Calculated properties

* Σ17 (410) symmetric tilt CSL boundary about the [001] axis in fcc Ir: DFT-PBEsol (remark: the same calculation in r2SCAN missed its lab check) grain-boundary energy, γ$_{GB}$ 2.175 J/m²
* 60°-misoriented asymmetric ($\bar{9}$ 3 4)/($\bar{5}$ $\bar{1}$ 20) grain boundary in C11b-phase MoSi$_2$: DFT-PBEsol (remark: not checked against measurements; a lower structure may exist) grain-boundary energy γ$_{GB}$ 1.69 J/m²
* (102)[010] symmetrical tilt grain boundary in C11b WSi$_2$: RPBE (remark: not checked against measurements; a lower structure may exist) grain-boundary energy, γ$_{GB}$ 1.751 J/m²
* (11$\bar{2}$7)[1$\bar{1}$00] symmetrical tilt boundary in hexagonal close-packed hafnium: DFT-r2SCAN (remark: this method missed its lab check; may depend on the cell's size) grain-boundary energy γ$_{GB}$ 0.978 J/m², excess volume per unit area 0.14 Å
* Σ11 (113)[1-10] symmetric tilt grain boundary in fluorite CoSi2: DFT-r2SCAN (remark: not checked against measurements) grain-boundary energy γ$_{GB}$ 1.024 J/m², excess volume per unit area 0.06 Å
* Σ59 (3 3 10)[1-10] symmetric tilt grain boundary in bcc Ta: DFT-PBEsol (remark: the same calculation in r2SCAN missed its lab check; may depend on the cell's size) grain-boundary energy, γ$_{GB}$ 1.385 J/m²
* Σ27 (115)[1-10] symmetric tilt grain boundary in CsCl-type IrAl: DFT-r2SCAN (remark: not checked against measurements) grain-boundary energy γ$_{GB}$ 1.451 J/m², excess volume per unit area 0.46 Å
* asymmetric 43.2° grain boundary (5 -8 4)/(-10 -2 1) (Σ35) in bcc Mo: RPBE (remark: not checked against measurements) grain-boundary energy γ$_{GB}$ 1.82 J/m²
* symmetric [1$\bar{2}$10] tilt GB on the (10$\bar{1}$5) plane in hcp Re: DFT-PBEsol (remark: the same calculation in r2SCAN missed its lab check; may depend on the cell's size) grain-boundary energy, γ$_{GB}$ 1.764 J/m²
* Σ57 (227)[1-10] symmetric tilt grain boundary in CsCl-type RuAl: RPBE (remark: not checked against measurements) grain-boundary energy, γ$_{GB}$ 1.633 J/m²
* (011) twin plane in monoclinic HfO$_2$: DFT-PBEsol (remark: not checked against measurements; may depend on the cell's size) grain-boundary energy, γ$_{GB}$ 0.677 J/m²
* asymmetric 93° grain boundary (-1 -1 0)/(4 0 1) in C49 ZrSi2: DFT-r2SCAN (remark: not checked against measurements) grain-boundary energy γ$_{GB}$ 1.29 J/m²
* the asymmetric 45.0° tilt grain boundary about [110], (-2 2 7)/(-5 5 3) in CsCl-type NiAl: RPBE (remark: not checked against measurements) grain-boundary energy γ$_{GB}$ 0.95 J/m²
* Σ17(334) coincidence site lattice boundary between fcc copper grains tilted symmetrically about [1$\bar{1}$0]: DFT-r2SCAN (remark: this method missed its lab check; a lower structure may exist; may depend on the cell's size) grain-boundary energy γ$_{GB}$ 0.61 J/m², excess volume per unit area 0.07 Å
* WC-type WC (40$\bar{4}$3) twin boundary: DFT-PBEsol (remark: not checked against measurements) grain-boundary energy, γ$_{GB}$ 3.636 J/m²
* θ-CuAl$_2$ grain boundary (asymmetric, 78°, planes ($\bar{7}$ $\bar{4}$ 5)/($\bar{8}$ $\bar{1}$ $\bar{5}$)): DFT-PBEsol (remark: not checked against measurements; sensitive to the k-points) grain-boundary energy γ$_{GB}$ 0.55 J/m²
* Σ31 (7-32)[11-2] symmetric tilt grain boundary in diamond-cubic Si: DFT-HSE06 (remark: not checked against measurements; may depend on the cell's size) grain-boundary energy, γ$_{GB}$ 0.792 J/m²
* Σ5 (001) twist grain boundary in L12 Al3Sc: DFT-PBEsol (remark: not checked against measurements) grain-boundary energy, γ$_{GB}$ 0.887 J/m²
* asymmetric 46.4° grain boundary (12 -11 5)/(16 -3 -5) (Σ29) in CsCl-type RhAl: DFT-r2SCAN (remark: not checked against measurements) grain-boundary energy γ$_{GB}$ 1.65 J/m²
* the Σ51 (117)[1-10] symmetric tilt grain boundary in rock-salt MgO: DFT-HSE06 (remark: not checked against measurements) grain-boundary energy, γ$_{GB}$ 1.939 J/m²
* (11$\bar{2}$4)[1$\bar{1}$00] symmetrical tilt boundary in hexagonal close-packed titanium: DFT-r2SCAN (remark: this method missed its lab check) grain-boundary energy γ$_{GB}$ 0.407 J/m², excess volume per unit area 0.16 Å
* the Σ3 (110) twist grain boundary in fcc Rh: RPBE (remark: the same calculation in r2SCAN missed its lab check) grain-boundary energy, γ$_{GB}$ 1.110 J/m²
* asymmetrical 43° grain boundary ($\bar{6}$ 4 2 11)/(3 $\bar{2}$ $\bar{1}$ $\bar{1}$) of hcp Ru: DFT-PBEsol (remark: not checked against measurements) grain-boundary energy γ$_{GB}$ 2.32 J/m²
* Σ9 (221)[1-10] symmetric tilt grain boundary in bcc Fe: RPBE (remark: the same calculation in r2SCAN missed its lab check) grain-boundary energy, γ$_{GB}$ 1.656 J/m²